Computed values

With harmonic transition-state theory on RPBE//rev-vdW-DF2, we obtain for the reaction Al(CH2CHCH2)(C2H5)* → Al(C2H5)* + CH2CHCH2* on Al/Co-terminated CoAl(110) a log₁₀ of the forward rate constant kf (s⁻¹) at 200 °C of 10.4, a log₁₀ of the forward rate constant kf (s⁻¹) at 300 °C of 10.8, a log₁₀ of the forward rate constant kf (s⁻¹) at 400 °C of 11.1 and a log10 of the backward rate constant in site⁻¹ s⁻¹ at 300 °C and unit coverages of 7.2.
Calculations on the bond scission of adsorbed AlHCl that gives AlCl* and H* on cobalt (0001) with harmonic transition-state theory on r2SCAN+rVV10//rev-vdW-DF2 (remark: the same calculation in rev-vdW-DF2 missed its lab check on barriers; the saddle is mainly another motion than the bond's breaking) yield a log₁₀ of the forward rate constant kf (s⁻¹) at 200 °C of 10.5, a log₁₀ of the forward rate constant kf (s⁻¹) at 300 °C of 10.8, a log₁₀ of the forward rate constant kf (s⁻¹) at 400 °C of 11.1 and a log10 of the backward rate constant in site⁻¹ s⁻¹ at 300 °C and unit coverages of 3.5.
Calculations on CH3CHO_ads → CH3CO_ads + H_ads on aluminum-terminated RuAl(100) with harmonic transition-state theory on rev-vdW-DF2 (remark: this method missed its lab check on barriers) yield a log₁₀ of the forward rate constant kf (s⁻¹) at 200 °C of 6.7, a log₁₀ of the forward rate constant kf (s⁻¹) at 300 °C of 7.8, a log₁₀ of the forward rate constant kf (s⁻¹) at 400 °C of 8.6, a log10 of the backward rate constant in site⁻¹ s⁻¹ at 300 °C and unit coverages of 9.5 and a log10 of the reactive sticking coefficient at 300 °C of 0.0.
Calculations on the surface reaction SiHF3* → SiF3* + H* on the Si-terminated PtSi(011) surface (axes b < a < c) with harmonic transition-state theory on rev-vdW-DF2 (remark: this method missed its lab check on barriers) yield a log₁₀ of the forward rate constant kf (s⁻¹) at 200 °C of 8.2, a log₁₀ of the forward rate constant kf (s⁻¹) at 300 °C of 8.8, a log₁₀ of the forward rate constant kf (s⁻¹) at 400 °C of 9.2, a log10 of the backward rate constant in site⁻¹ s⁻¹ at 300 °C and unit coverages of -0.6 and a log10 of the reactive sticking coefficient at 300 °C of -4.7.
With harmonic transition-state theory on rev-vdW-DF2, we obtain for the reaction AlCl* + H* → Al* + HCl* on Al-terminated γ-TiAl(110) (remark: this method missed its lab check on barriers) a log10(kf/s⁻¹) at 200 °C, per site at unit coverages of -14.0, a log10(kf/s⁻¹) at 300 °C, per site at unit coverages of -9.2, a log10(kf/s⁻¹) at 400 °C, per site at unit coverages of -5.8 and a log10 of the backward rate constant in site⁻¹ s⁻¹ at 300 °C and unit coverages of 11.2.
With harmonic transition-state theory on r2SCAN+rVV10//rev-vdW-DF2, we obtain for the bond scission of adsorbed CHCHC(O)CHCC that gives CCHC(O)CHCC* and H* on rhodium (211) (remark: the same calculation in rev-vdW-DF2 missed its lab check on barriers; the slab's lower magnetic state isn't used) a log₁₀ of the forward rate constant kf (s⁻¹) at 200 °C of 8.6, a log₁₀ of the forward rate constant kf (s⁻¹) at 300 °C of 9.4, a log₁₀ of the forward rate constant kf (s⁻¹) at 400 °C of 9.9 and a log10 of the backward rate constant in site⁻¹ s⁻¹ at 300 °C and unit coverages of 6.5.
Calculations on the reaction MoO2(acac)* → MoO(acac)* + O* on Mo(110) (acac: acetylacetonate) with harmonic transition-state theory on optB88-vdW//rev-vdW-DF2 (remark: the same calculation in rev-vdW-DF2 missed its lab check on barriers; the barrier may be too low, as DFT didn't follow the whole path) yield a log₁₀ of the forward rate constant kf (s⁻¹) at 200 °C of 11.5, a log₁₀ of the forward rate constant kf (s⁻¹) at 300 °C of 11.8, a log₁₀ of the forward rate constant kf (s⁻¹) at 400 °C of 12.0 and a log10 of the backward rate constant in site⁻¹ s⁻¹ at 300 °C and unit coverages of 2.7.
With harmonic transition-state theory on optB88-vdW//rev-vdW-DF2, we obtain for RhCl(PF3)2 dissociation into RhCl(PF3) and PF3 on the Si-terminated (011) surface of MnP-type RhSi (lattice axes b < a < c) (remark: the same calculation in rev-vdW-DF2 missed its lab check on barriers; it probably has a faster way to split) a log₁₀ of the forward rate constant kf (s⁻¹) at 200 °C of 4.1, a log₁₀ of the forward rate constant kf (s⁻¹) at 300 °C of 5.5, a log₁₀ of the forward rate constant kf (s⁻¹) at 400 °C of 6.5, a log10 of the backward rate constant in site⁻¹ s⁻¹ at 300 °C and unit coverages of 6.9 and a log10 of the reactive sticking coefficient at 300 °C of 0.0.
Calculations on the fragmentation of adsorbed Ni(CO)3 into Ni(CO)2 and CO adspecies on Si-terminated NiSi2(111) with harmonic transition-state theory on r2SCAN+rVV10//rev-vdW-DF2 (remark: the same calculation in rev-vdW-DF2 missed its lab check on barriers; the saddle has no imaginary mode on a rigid slab) yield a log₁₀ of the forward rate constant kf (s⁻¹) at 200 °C of 8.7, a log₁₀ of the forward rate constant kf (s⁻¹) at 300 °C of 9.3, a log₁₀ of the forward rate constant kf (s⁻¹) at 400 °C of 9.8 and a log10 of the backward rate constant in site⁻¹ s⁻¹ at 300 °C and unit coverages of 12.5.
With harmonic transition-state theory on optB88-vdW//rev-vdW-DF2, we obtain for the reaction TaH* → Ta* + H* on N-terminated ε-TaN(10-11) (remark: the same calculation in rev-vdW-DF2 missed its lab check on barriers) a log₁₀ of the forward rate constant kf (s⁻¹) at 200 °C of 6.5, a log₁₀ of the forward rate constant kf (s⁻¹) at 300 °C of 7.7, a log₁₀ of the forward rate constant kf (s⁻¹) at 400 °C of 8.5 and a log10 of the backward rate constant in site⁻¹ s⁻¹ at 300 °C and unit coverages of 9.1.
With harmonic transition-state theory on RPBE//rev-vdW-DF2, we obtain for the reaction Ru(C2H5)Cp(CO)2* + O* → Ru(cyclo[CCHCHCHCH])(C2H5)(CO)2* + OH* on Ru(0001) precovered with 5.0 O per nm² (surface cell area 1.59 nm²) (remark: may be too fast, as any rise to the separated fragments isn't counted) a log10(kf/s⁻¹) at 200 °C, per site at unit coverages of 2.6, a log10(kf/s⁻¹) at 300 °C, per site at unit coverages of 4.3 and a log10(kf/s⁻¹) at 400 °C, per site at unit coverages of 5.5.
With harmonic transition-state theory on RPBE//rev-vdW-DF2, we obtain for SiH2CH3_ads → SiHCH3_ads + H_ads on silicon-terminated Mo5Si3(110) (remark: the barrier may be too low, as DFT didn't follow the whole path) a log₁₀ of the forward rate constant kf (s⁻¹) at 200 °C of 7.6, a log₁₀ of the forward rate constant kf (s⁻¹) at 300 °C of 8.6, a log₁₀ of the forward rate constant kf (s⁻¹) at 400 °C of 9.2 and a log10 of the backward rate constant in site⁻¹ s⁻¹ at 300 °C and unit coverages of 8.2.
With harmonic transition-state theory on optB88-vdW//rev-vdW-DF2, we obtain for CH2NCH2(ads) → CH2N(ads) + CH2(ads) on mixed-terminated (N/Ti) TiN(100) (remark: the same calculation in rev-vdW-DF2 missed its lab check on barriers) a log₁₀ of the forward rate constant kf (s⁻¹) at 200 °C of -3.8, a log₁₀ of the forward rate constant kf (s⁻¹) at 300 °C of -0.6, a log₁₀ of the forward rate constant kf (s⁻¹) at 400 °C of 1.6 and a log10 of the backward rate constant in site⁻¹ s⁻¹ at 300 °C and unit coverages of 6.8.
Calculations on the dissociation of adsorbed CH3CO into adsorbed CH2CO and H on Zn-precovered Ir(111) (15.5 Zn atoms per nm²) (surface cell area 1.03 nm²) with harmonic transition-state theory on r2SCAN+rVV10//rev-vdW-DF2 (remark: the same calculation in rev-vdW-DF2 missed its lab check on clean surfaces' barriers) yield a log₁₀ of the forward rate constant kf (s⁻¹) at 200 °C of -3.6, a log₁₀ of the forward rate constant kf (s⁻¹) at 300 °C of -0.8, a log₁₀ of the forward rate constant kf (s⁻¹) at 400 °C of 1.1 and a log10 of the backward rate constant in site⁻¹ s⁻¹ at 300 °C and unit coverages of 7.0.
With harmonic transition-state theory on r2SCAN+rVV10//rev-vdW-DF2, we obtain for the reaction AlH(CH3O)* → Al(CH3O)* + H* on Al-terminated Al3Ta(110) (remark: the same calculation in rev-vdW-DF2 missed its lab check on barriers; the saddle is mainly another motion than the bond's breaking) a log₁₀ of the forward rate constant kf (s⁻¹) at 200 °C of 3.0, a log₁₀ of the forward rate constant kf (s⁻¹) at 300 °C of 4.7, a log₁₀ of the forward rate constant kf (s⁻¹) at 400 °C of 6.0 and a log10 of the backward rate constant in site⁻¹ s⁻¹ at 300 °C and unit coverages of 13.1.
Calculations on the dissociation of adsorbed MoNCl into adsorbed MoCl and N on Mo/N-terminated β-Mo2N(001) with harmonic transition-state theory on r2SCAN+rVV10//rev-vdW-DF2 (remark: the same calculation in rev-vdW-DF2 missed its lab check on barriers; the surface itself rearranges) yield a log₁₀ of the forward rate constant kf (s⁻¹) at 200 °C of 2.7, a log₁₀ of the forward rate constant kf (s⁻¹) at 300 °C of 4.5, a log₁₀ of the forward rate constant kf (s⁻¹) at 400 °C of 5.7 and a log10 of the backward rate constant in site⁻¹ s⁻¹ at 300 °C and unit coverages of 8.6.
With harmonic transition-state theory on optB88-vdW//rev-vdW-DF2, we obtain for the bond scission of adsorbed BI2 that gives BI* and I* on copper (111) (remark: the same calculation in rev-vdW-DF2 missed its lab check on barriers; no saddle, as the path falls straight to the products) a log₁₀ of the forward rate constant kf (s⁻¹) at 200 °C of 12.1, a log₁₀ of the forward rate constant kf (s⁻¹) at 300 °C of 12.1, a log₁₀ of the forward rate constant kf (s⁻¹) at 400 °C of 12.1 and a log10 of the backward rate constant in site⁻¹ s⁻¹ at 300 °C and unit coverages of 6.8.
Calculations on the reaction CHC* → C2* + H* on Al-terminated θ-CuAl2(001) with harmonic transition-state theory on optB88-vdW//rev-vdW-DF2 (remark: the same calculation in rev-vdW-DF2 missed its lab check on barriers; the surface itself rearranges) yield a log₁₀ of the forward rate constant kf (s⁻¹) at 200 °C of 6.1, a log₁₀ of the forward rate constant kf (s⁻¹) at 300 °C of 7.4, a log₁₀ of the forward rate constant kf (s⁻¹) at 400 °C of 8.3 and a log10 of the backward rate constant in site⁻¹ s⁻¹ at 300 °C and unit coverages of 8.6.
With harmonic transition-state theory on optB88-vdW//rev-vdW-DF2, we obtain for the reaction SiClI* → SiI* + Cl* on Si-terminated Mo3Si(110) (remark: the same calculation in rev-vdW-DF2 missed its lab check on barriers) a log₁₀ of the forward rate constant kf (s⁻¹) at 200 °C of 7.2, a log₁₀ of the forward rate constant kf (s⁻¹) at 300 °C of 8.1, a log₁₀ of the forward rate constant kf (s⁻¹) at 400 °C of 8.8 and a log10 of the backward rate constant in site⁻¹ s⁻¹ at 300 °C and unit coverages of 9.8.
With harmonic transition-state theory on optB88-vdW//rev-vdW-DF2, we obtain for the reaction Al(MeCp)(CH3)* → Al(MeCp)* + CH3* on Al/Sc-terminated Al3Sc(111) (remark: the same calculation in rev-vdW-DF2 missed its lab check on barriers) a log₁₀ of the forward rate constant kf (s⁻¹) at 200 °C of 5.1, a log₁₀ of the forward rate constant kf (s⁻¹) at 300 °C of 6.4, a log₁₀ of the forward rate constant kf (s⁻¹) at 400 °C of 7.4 and a log10 of the backward rate constant in site⁻¹ s⁻¹ at 300 °C and unit coverages of 6.0.
Calculations on the reaction CHCHCCCHCH* → CHCHCCCH* + CH* on Si-terminated IrSi(011) (axes b < a < c) with harmonic transition-state theory on r2SCAN+rVV10//rev-vdW-DF2 (remark: the same calculation in rev-vdW-DF2 missed its lab check on barriers) yield a log₁₀ of the forward rate constant kf (s⁻¹) at 200 °C of -6.6, a log₁₀ of the forward rate constant kf (s⁻¹) at 300 °C of -3.1, a log₁₀ of the forward rate constant kf (s⁻¹) at 400 °C of -0.7 and a log10 of the backward rate constant in site⁻¹ s⁻¹ at 300 °C and unit coverages of 6.9.
With harmonic transition-state theory on r2SCAN+rVV10//rev-vdW-DF2, we obtain for the reaction CH3CH2CHC* → CH3CHCHC* + H* on Ru/Si-terminated CsCl-type RuSi(110) (remark: the same calculation in rev-vdW-DF2 missed its lab check on barriers) a log₁₀ of the forward rate constant kf (s⁻¹) at 200 °C of -0.2, a log₁₀ of the forward rate constant kf (s⁻¹) at 300 °C of 2.0, a log₁₀ of the forward rate constant kf (s⁻¹) at 400 °C of 3.6 and a log10 of the backward rate constant in site⁻¹ s⁻¹ at 300 °C and unit coverages of 3.3.
With harmonic transition-state theory on rev-vdW-DF2, we obtain for the bond-breaking step that turns adsorbed PH3 into adsorbed PH2 plus hydrogen adatom on Al/Ir-terminated IrAl(110) (remark: this method missed its lab check on barriers) a log₁₀ of the forward rate constant kf (s⁻¹) at 200 °C of 8.9, a log₁₀ of the forward rate constant kf (s⁻¹) at 300 °C of 9.4, a log₁₀ of the forward rate constant kf (s⁻¹) at 400 °C of 9.8, a log10 of the backward rate constant in site⁻¹ s⁻¹ at 300 °C and unit coverages of 2.3 and a log10 of the reactive sticking coefficient at 300 °C of 0.0.
With harmonic transition-state theory on rev-vdW-DF2, we obtain for SiH2I(a) → SiH2(a) + I(a) on the Si-terminated (111) face of TiSi2, Strukturbericht C54 (remark: this method missed its lab check on barriers) a log₁₀ of the forward rate constant kf (s⁻¹) at 200 °C of 11.6, a log₁₀ of the forward rate constant kf (s⁻¹) at 300 °C of 11.7, a log₁₀ of the forward rate constant kf (s⁻¹) at 400 °C of 11.8 and a log10 of the backward rate constant in site⁻¹ s⁻¹ at 300 °C and unit coverages of 10.0.
With harmonic transition-state theory on rev-vdW-DF2, we obtain for the reaction WO2Cl2* + H* → WO2Cl* + HCl* on Si-terminated tetragonal WSi2(112) (remark: this method missed its lab check on barriers) a log10(kf/s⁻¹) at 200 °C, per site at unit coverages of -5.7, a log10(kf/s⁻¹) at 300 °C, per site at unit coverages of -2.4, a log10(kf/s⁻¹) at 400 °C, per site at unit coverages of -0.1 and a log10 of the backward rate constant in site⁻¹ s⁻¹ at 300 °C and unit coverages of 4.5.
Calculations on Si(CH3)3* → Si(CH3)2* + CH3* on W(110) with harmonic transition-state theory on optB88-vdW//rev-vdW-DF2 (remark: the same calculation in rev-vdW-DF2 missed its lab check on barriers) yield a log₁₀ of the forward rate constant kf (s⁻¹) at 200 °C of 8.0, a log₁₀ of the forward rate constant kf (s⁻¹) at 300 °C of 8.9, a log₁₀ of the forward rate constant kf (s⁻¹) at 400 °C of 9.6 and a log10 of the backward rate constant in site⁻¹ s⁻¹ at 300 °C and unit coverages of 4.6.
With harmonic transition-state theory on RPBE//rev-vdW-DF2, we obtain for the reaction Hf(HN(CH3)2)(NH)* → Hf(NH)* + HN(CH3)2* on Hf/N-terminated HfN(100) (remark: the program warned about an electronic state) a log₁₀ of the forward rate constant kf (s⁻¹) at 200 °C of 1.1, a log₁₀ of the forward rate constant kf (s⁻¹) at 300 °C of 3.1, a log₁₀ of the forward rate constant kf (s⁻¹) at 400 °C of 4.5 and a log10 of the backward rate constant in site⁻¹ s⁻¹ at 300 °C and unit coverages of 7.5.
With harmonic transition-state theory on RPBE//rev-vdW-DF2, we obtain for the reaction cyclo[CH2CH2CH2CH2CH2]* → cyclo[CH2CH2CH2CH2CH]* + H* on Si-terminated TiSi(210) (axes b < c < a) (remark: the reactant is unbound in this method, so this means little) a log₁₀ of the forward rate constant kf (s⁻¹) at 200 °C of -0.9, a log₁₀ of the forward rate constant kf (s⁻¹) at 300 °C of 1.2 and a log₁₀ of the forward rate constant kf (s⁻¹) at 400 °C of 2.8.
Calculations on the reaction Co(acac)3* + H* → Co(acac)2* + Hacac* on Co/Si-terminated CoSi(100) (Hacac: acetylacetone (enol), acac: acetylacetonate) with harmonic transition-state theory on RPBE//rev-vdW-DF2 (remark: the saddle is only one stage's, and another may be higher; DFT didn't follow the whole path) yield a log10(kf/s⁻¹) at 200 °C, per site at unit coverages of 3.0, a log10(kf/s⁻¹) at 300 °C, per site at unit coverages of 4.8, a log10(kf/s⁻¹) at 400 °C, per site at unit coverages of 6.1 and a log10 of the backward rate constant in site⁻¹ s⁻¹ at 300 °C and unit coverages of -3.0.
With harmonic transition-state theory on r2SCAN+rVV10//rev-vdW-DF2, we obtain for SiFI2(ads) → SiI2(ads) + F(ads) on hexagonal MoSi2(10-11) (Si termination) (remark: the same calculation in rev-vdW-DF2 missed its lab check on barriers; an adsorbate has partly split) a log₁₀ of the forward rate constant kf (s⁻¹) at 200 °C of 4.3, a log₁₀ of the forward rate constant kf (s⁻¹) at 300 °C of 5.7 and a log₁₀ of the forward rate constant kf (s⁻¹) at 400 °C of 6.7.
With harmonic transition-state theory on RPBE//rev-vdW-DF2, we obtain for the reaction AlH2(Cp)* → AlH(Cp)* + H* on Al/Rh-terminated RhAl(110) a log₁₀ of the forward rate constant kf (s⁻¹) at 200 °C of 12.7, a log₁₀ of the forward rate constant kf (s⁻¹) at 300 °C of 12.8, a log₁₀ of the forward rate constant kf (s⁻¹) at 400 °C of 12.8, a log10 of the backward rate constant in site⁻¹ s⁻¹ at 300 °C and unit coverages of 12.5 and a log10 of the reactive sticking coefficient at 300 °C of 0.0.
With harmonic transition-state theory on RPBE//rev-vdW-DF2, we obtain for the decomposition of surface-bound C2H4 to 2 surface-bound CH2 fragments on silicon/titanium-terminated Ti5Si3(0001) (remark: its magnetic state may differ from rev-vdW-DF2's; the program warned about an electronic state) a log₁₀ of the forward rate constant kf (s⁻¹) at 200 °C of -0.3, a log₁₀ of the forward rate constant kf (s⁻¹) at 300 °C of 2.1, a log₁₀ of the forward rate constant kf (s⁻¹) at 400 °C of 3.8, a log10 of the backward rate constant in site⁻¹ s⁻¹ at 300 °C and unit coverages of -1.8 and a log10 of the reactive sticking coefficient at 300 °C of -5.6.